free-standing (10-11) film of 3 cation layers cut from hexagonal (P-3m1) La2O3, indices based on a 3.9 × 3.9 × 6.1 Å unit cell, bare surfaces / one-shot HSE06 on r2SCAN+rVV10 orbitals and geometries (remark: not checked against measurements; the film left that phase as it relaxed, and what it became depends on the search; the k-mesh can miss a band edge) / ionisation energy (face with the higher vacuum level): 3.78 eV / ionisation energy (face with the lower vacuum level): 2.99 eV / electron affinity (face with the higher vacuum level): 1.74 eV / electron affinity (face with the lower vacuum level): 0.96 eV / computed band gap (counting any surface states): 2.04 eV
gas-phase reaction Si(iBu)F3 → SiHF3 + Me2C=CH2 / ωB97M-V//PBE0-D3(BJ) (remark: not checked against measurements) / reaction enthalpy at 298 K: 125.6 kJ/mol / Gibbs energy of reaction at 298 K and 1 bar: 78 kJ/mol / Gibbs energy of reaction at 500 K and 1 bar: 45 kJ/mol / Gibbs energy of reaction at 700 K and 1 bar: 11 kJ/mol
substitutional Ge at the Ni site 0.7 Å below the Si-terminated NiSi2(111) surface, Ge shifts off the site during geometry optimization / r2SCAN+rVV10 on rescaled rev-vdW-DF2 geometries (remark: the same calculation in rev-vdW-DF2 missed its lab check on pure metals) / substitution energy (Ge taken from solid Ge, Ni returned to ferromagnetic solid Ni): 1.99 eV / segregation energy (from the like site 3.8 Å deep, negative if this site is favored): -2.43 eV
In-Ga-Zn oxide (amorphous, 5:1:3 metal atomic ratio), O atom (bonded to 2 In and 1 Zn; 2.81 Å from the defect) at interstitial H (charge +1; as a hydroxyl; nearest metals Zn at 2.4 Å, In at 2.7 Å, In at 2.9 Å, In at 2.9 Å and In at 2.9 Å) / LAK on r2SCAN geometries (remark: such values missed their lab check; a learned potential made the glass; includes a lasting rearrangement of the glass) / quadrupole coupling C_Q of ¹⁷O: 3.38 MHz
amorphous Al2O3 with 7.2×10¹⁴ OH/cm², reaction Mo(C6H6)2 → Mo(C6H6)* + C6H6, surface cell area 1.11 nm², p = 10 Pa / transition-state theory on rev-vdW-DF2//r2SCAN+rVV10 (remark: this method missed its lab check on sticking probabilities; a higher saddle may lie on the way; a lower path may exist; an upper limit; one patch of a glass that a learned potential made; the slab has a lower form) / Arrhenius activation energy of the reaction from the adsorbed state (250 °C): 1.81 eV / log10 of the rate constant of the reaction from the adsorbed state in s⁻¹ (250 °C): -3.9
gas-phase EI fragmentation SiF2BrI + e⁻ → [SiF2I]⁺ + Br + 2e⁻ / PBE0-D3(BJ)//ωB97X-D3(BJ) (remark: not checked against measurements) / thermochemical threshold energy at 0 K: 12.16 eV
aqueous cleavage of the Si-C bond of Si(OH)3-CH2SiH3 (a cluster model of SiC or SiCO) by HF with H3O⁺, 3 further explicit waters, etchant at 1 mol/L, its parts already together, dissociative path / PBE0-D3(BJ)/SMD//B3LYP-D4 (remark: this method missed its lab check) / Gibbs energy of the reactant complex relative to the separated reactants (25 °C): 18.8 kJ/mol / Gibbs energy of the first transition state relative to the separated reactants (H transfer, 25 °C): 145.1 kJ/mol / Gibbs energy of the first intermediate relative to the separated reactants (with the bond whole, 25 °C): 132.2 kJ/mol / Gibbs energy of the second intermediate relative to the separated reactants (with the bond broken and nothing in its place, 25 °C): 110.1 kJ/mol / Gibbs energy of the product complex relative to the separated reactants (25 °C): -75.5 kJ/mol
defective SrTiO3 in the perovskite structure with 1 O vacancy and 2 Ti-site In per 8 f.u., most stable configuration found, fully relaxed cell, P1 symmetry / r2SCAN+rVV10 (remark: not checked against measurements) / effective coordination number of In: 5.4 / largest displacement of In from its ideal site: 0.09 Å / mean bond length of Ti: 1.934 Å / shortest bond of Ti: 1.779 Å / effective coordination number of Ti: 5.5 / largest displacement of Ti from its ideal site: 0.21 Å
Zn(C2H5)* → Zn* + C2H5* on Rh(111) / harmonic transition-state theory on rev-vdW-DF2 (remark: this method missed its lab check on barriers) / log10 of the forward rate constant in s⁻¹ (200 °C): 7.5 / log10 of the forward rate constant in s⁻¹ (300 °C): 8.3 / log10 of the forward rate constant in s⁻¹ (400 °C): 8.9 / log10 of the backward rate constant in s⁻¹ (300 °C, per site at unit coverages): 7.4
substitutional S at the Al site 4.3 Å below the Al/Rh-terminated RhAl(110) surface / RPBE on rescaled rev-vdW-DF2 geometries (remark: the same calculation in rev-vdW-DF2 missed its lab check on pure metals) / substitution energy (S taken from gaseous H2S minus H2, Al returned to solid Al): 4.22 eV
H-passivated GaN(0001), except at the reaction site, reaction NH2* + H* → NH3(g) (recombinative desorption) at two neighbouring top atoms (Sc-NH2 and Ga-H), three-quarters of the surface atoms H-terminated, A = 1.05 nm² per cell / r2SCAN+rVV10 (remark: not checked against measurements; the surface rearranged as it relaxed) / reaction energy (to the separated products): 3.18 eV / reaction energy (to the adsorbed products, before desorption): 1.62 eV / desorption energy of the gaseous product: 1.56 eV
RuCl(CO)(ads) → Ru(CO)(ads) + Cl(ads) on Al-terminated RuAl(100) / harmonic transition-state theory on r2SCAN+rVV10//rev-vdW-DF2 (remark: the same calculation in rev-vdW-DF2 missed its lab check on barriers) / log10 of the forward rate constant in s⁻¹ (200 °C): 7.5 / log10 of the forward rate constant in s⁻¹ (300 °C): 8.4 / log10 of the forward rate constant in s⁻¹ (400 °C): 9.1 / log10 of the backward rate constant in s⁻¹ (300 °C, per site at unit coverages): 8.7
hydroxylated bixbyite Y2O3(111), with 3.1 bridging OH per nm², C atom (in C6H6N; bonded to N and 2 C, and to Y of the surface) of the adsorbed product of the step OH* + aniline → NHPh* + H2O, coverage 0.52 per nm² / HSE06 ΔSCF on r2SCAN+rVV10 geometries (remark: not checked against measurements; the product may have lower forms) / core-level C 1s binding-energy shift (relative to C bonded to N and 2 C in gaseous aniline): -1.35 eV
the gas-phase ion-pair formation e⁻ + SiF3(OPh) → SiF2(OPh)⁺ + F⁻ + e⁻ / r2SCAN-D4//ωB97X-D3(BJ) (remark: not checked against measurements) / thermochemical threshold energy at 0 K: 11.53 eV
cyclic CH2CH2CH2CHCHCH adsorbed on the Ru(0001) surface / rev-vdW-DF2 (remark: this method missed its lab check) / formation energy (against CH4(g) and H2(g)): 3.72 eV
gas-phase EI fragmentation BiOF + e⁻ → [BiO]⁺ + F + 2e⁻ / PBE0-D3(BJ)//ωB97X-D3(BJ) (remark: not checked against measurements) / thermochemical threshold energy at 0 K: 12.10 eV
hydroxylated m-ZrO2(-111) with 4.5 × 10¹⁴ bridging OH/cm², tricarbonyl(trimethylenemethane)ruthenium adsorbed on a full inhibitor layer of (dimethylamino)trimethylsilane (bound by SiMe3(NMe2) + H* → SiC3H9* + C2H7N; 3.0 per nm²), less one molecule per cell,, simulation cell cross-section 1.33 nm² / r2SCAN+rVV10 (remark: not checked against measurements) / molecular adsorption energy (negative if bound): -0.81 eV
amorphous TiO2 with 4.1×10¹⁴ OH/cm², reaction MoCl5 → MoCl4* + Cl* at a full inhibitor layer of butylphosphonic acid (bound by BuPO3H2 + OH* → PC4H10O3* + H2O; 3.4 per nm²), less one molecule per cell,, surface cell area 1.46 nm², p = 10 Pa / transition-state theory on rev-vdW-DF2//r2SCAN+rVV10 (remark: not checked against measurements; from a constrained structure, not a true saddle; one patch of a glass that a learned potential made; the product can fall back, so it assumes a further step that takes 1 s; the reference layer relaxed to a lower form; with estimated vibrations) / log10 of the net rate per site in s⁻¹, ignoring competing reactions (250 °C): -9.3 / log10 of the net rate per site in s⁻¹, ignoring competing reactions (400 °C): -10.4 / log10 of the net rate per site in s⁻¹, ignoring competing reactions (550 °C): -11.0
non-crystalline In-Zn oxide of metal composition In:Zn = 1:3, Zn atom (bonded to 4 O at 1.97 to 2.03 Å), pristine structure from quench run 1 / LAK on r2SCAN geometries (remark: such values missed their lab check; a learned potential made the glass; the sign means little, as η is near 1) / quadrupole coupling C_Q of ⁶⁷Zn: 15.5 MHz
SiClOH* → OH* + SiCl* on Si-terminated tetragonal WSi2(112) / harmonic transition-state theory on optB88-vdW//rev-vdW-DF2 (remark: the same calculation in rev-vdW-DF2 missed its lab check on barriers; a lower minimum than the products' lies just after the saddle) / log10 of the backward rate constant in s⁻¹ (300 °C, per site at unit coverages): 7.3
unsupported 6-cation-layer (010) slab cleaved from ferroelectric o-HfO2 (Pca21), polarization along c, fluorine substituted for oxygen 2:1 on both surfaces, 2 O replaced per surface per 26 Å² cell / PBEsol on r2SCAN+rVV10 geometries (remark: not checked against measurements) / surface energy (mean of both faces, relative to the crystal and free HF and H2O at 0 K): -0.96 J/m² / energy relative to the bulk monoclinic (P21/c) phase and free HF and H2O at 0 K: -202.4 meV per cation / energy of the crystal that it was cut from relative to the bulk monoclinic (P21/c) phase: 60.0 meV per cation / energy change from the bare film (per O replaced by 2 F, taking up HF and giving off H2O, negative if favorable): -2.361 eV / magnitude of the difference between its faces' vacuum levels: 0.00 eV
an N vacancy near the interface of Si3N4 on Si(001), 3.2 Å into the amorphous Si3N4 from interface 1, at a site bonded to 3 Si / HISS (remark: one site in one model; a metastable level in HSE06; the defect moves or rebonds away from this site; the same calculation in HSE06 missed its lab check) / transition level above valence band of Si (0/-1): 0.72 eV
clean CoSi2(111) with the surface stacking sequence Si/Co/Si, C atom (in CH3; bonded to 3 H, and to Si of the surface) of reacted AlHMe2 (split into CH3Al (on Co and Si), H (on Co and Si) and CH3 (on Si)), surface coverage 0.91 nm⁻² / PBEsol ΔSCF on r2SCAN+rVV10 geometries (remark: its lab check passed, but had no case like this; other products may be lower) / core-level C 1s binding energy (from the Fermi level, calibrated to one measured line): 283.34 eV
gaseous Ir(C5Me5), name: (pentamethylcyclopentadienyl)iridium / ωB97M-V//ωB97X-D3(BJ) (remark: a ground state's spin is unsure) / Ir 5d share of the orbital emptied by vertical ionization: 45 % / C 2p share of the orbital emptied by vertical ionization: 44 % / H 1s share of the orbital emptied by vertical ionization: 5 % / share of the orbital emptied by vertical ionization that lies outside the free atoms' occupied shells: 6 % / root-mean-square radius of the orbital emptied by vertical ionization: 1.9 Å